[transition-state theory on HSE06-D3(BJ)//r²SCAN+rVV10] amorphous SiO2 with 4.1 OH per nm², reaction [CHO2]* + Mo(CO)6 → [CHO2]Mo(CO)5* + CO at a full inhibitor layer of HCOOH (bound by HCOOH + OH* → CHO2* + H2O; 4.1 per nm²), 1.45 nm² cell, gas at 10 Pa (remark: not checked against measurements; from a constrained structure, not a true saddle; one patch of a glass that a learned potential made; the slab has a lower form; with estimated vibrations): Arrhenius parameter Ea for the rate constant from the adsorbed state at 250 °C = 1.43 eV, base-10 logarithm of the unimolecular rate constant from the adsorbed state in s⁻¹ at 250 °C = -0.9, decadic logarithm of the reverse reaction rate constant, k in s⁻¹, at 250 °C = 7.2, decadic logarithm of the reaction probability per incident molecule at 250 °C = -12.6
[transition-state theory on optB88-vdW//r²SCAN+rVV10] clean (110) facet of W, reaction [CH2O]* + Mo(NtBu)2(NMe2)2 → NMe2* + [CH2O]Mo(NtBu)2(NMe2)* (Mo(NtBu)2(NMe2)2 = bis(tert-butylimido)bis(dimethylamido)molybdenum) at a full inhibitor layer of trimethoxy(propyl)silane (bound by Si(nPr)(OMe)3 → SiC5H13O2* + CH2O* + ½ H2; 2.0 per nm²), supercell area 1.48 nm², p_gas = 10 Pa (remark: not checked against measurements; an unconfirmed saddle; with estimated vibrations): Arrhenius parameter Ea for the rate constant from the adsorbed state at 250 °C = 2.45 eV, base-10 logarithm of the unimolecular rate constant from the adsorbed state in s⁻¹ at 250 °C = -14.3, decadic logarithm of the reverse reaction rate constant, k in s⁻¹, at 250 °C = 7.7, log10 of the forward rate per site in s⁻¹ at 250 °C, ignoring the reverse reaction = -19.7
[transition-state theory on optB88-vdW//r²SCAN+rVV10] clean (0001) facet of Ru, reaction HfCl4 → HfCl3* + Cl* at a full inhibitor layer of (dimethylamino)trimethylsilane (bound by SiMe3(NMe2) → SiC5H14N* + ½ H2; 1.9 per nm²), less one molecule per cell,, supercell area 1.57 nm², p_gas = 10 Pa (remark: not checked against measurements; with estimated vibrations): Arrhenius parameter Ea for the rate constant from the adsorbed state at 250 °C = 0.62 eV, base-10 logarithm of the unimolecular rate constant from the adsorbed state in s⁻¹ at 250 °C = 7.1, decadic logarithm of the reverse reaction rate constant, k in s⁻¹, at 250 °C = 9.9, log10 of the forward rate per site in s⁻¹ at 250 °C, ignoring the reverse reaction = 4.1
[transition-state theory on r²SCAN+rVV10] amorphous HfO2 with 6.7 OH per nm², reaction O-H* + PH3 → O-PH2* + H2, 1.19 nm² cell, gas at 10 Pa (remark: this method missed its lab check on sticking probabilities; a lower path may exist; one patch of a glass that a learned potential made; with estimated vibrations): Arrhenius parameter Ea for the rate constant from the adsorbed state at 250 °C = 2.37 eV, log10 of the first-order pre-exponential factor for reaction of the adsorbed species in s⁻¹ at 250 °C = 11.5, base-10 logarithm of the unimolecular rate constant from the adsorbed state in s⁻¹ at 250 °C = -11.3, decadic logarithm of the reverse reaction rate constant, k in s⁻¹, at 250 °C = -4.1, decadic logarithm of the reaction probability per incident molecule at 250 °C = -21.7
[transition-state theory on ωB97M-V//r²SCAN+rVV10] amorphous Si3N4 with 4.3 NH2 and 4.3 NH per nm², carrying the product of Ru(chd)(CO)3 → Ru(chd)(CO)2* + CO, reaction Ru(chd)(CO)2* + H2 → Ru(chd)(CO)2(H2) (which leaves the surface), 1.16 nm² cell, gas at 10 Pa (remark: not checked against measurements; its edge-sharing tetrahedra may be unusually reactive; one patch of a glass that a learned potential made; the slab has a lower form): Arrhenius parameter Ea for the rate constant from the adsorbed state at 250 °C = 0.85 eV, base-10 logarithm of the unimolecular rate constant from the adsorbed state in s⁻¹ at 250 °C = 4.3, decadic logarithm of the reverse reaction rate constant, k in s⁻¹, at 250 °C = 7.8, EA (Arrhenius) for volatile product desorption at 250 °C = 0.61 eV, log10 k_des (k_des in s⁻¹) for the gaseous product at 250 °C = 11.9, decadic logarithm of the reaction probability per incident molecule at 250 °C = -7.5
[transition-state theory on ωB97M-V//r²SCAN+rVV10] amorphous Al2O3 surface with an OH density of 7.2 nm⁻², reaction C2H5O* + H2 → C2H6O + H* at a full inhibitor layer of iodoethane (bound by EtI + H* → C2H5* + HI; 4.5 per nm²), supercell area 1.11 nm², p_gas = 10 Pa (remark: r2SCAN+rVV10 missed its lab check on layers' densities and losses; a lower path may exist; one patch of a glass that a learned potential made; the slab has a lower form): Arrhenius parameter Ea for the rate constant from the adsorbed state at 250 °C = 1.85 eV, base-10 logarithm of the unimolecular rate constant from the adsorbed state in s⁻¹ at 250 °C = -7.8, decadic logarithm of the reverse reaction rate constant, k in s⁻¹, at 250 °C = 12.0, decadic logarithm of the reaction probability per incident molecule at 250 °C = -20.4
[transition-state theory on optB88-vdW//r²SCAN+rVV10] clean (111) facet of Cu, reaction Ru(EtCp)2 → C14H17Ru* + H* (by C-H scission; Ru(EtCp)2 = bis(ethylcyclopentadienyl)ruthenium) at a full inhibitor layer of pivalic acid (bound by tBuCOOH → C5H9O2* + ½ H2; 3.4 per nm²), supercell area 1.48 nm², p_gas = 10 Pa (remark: not checked against measurements; an unconfirmed saddle; the inhibitors move aside, over an unknown barrier; with estimated vibrations): Arrhenius parameter Ea for the rate constant from the adsorbed state at 250 °C = 2.19 eV, base-10 logarithm of the unimolecular rate constant from the adsorbed state in s⁻¹ at 250 °C = -7.2, decadic logarithm of the reverse reaction rate constant, k in s⁻¹, at 250 °C = 12.1, decadic logarithm of the reaction probability per incident molecule at 250 °C = -19.6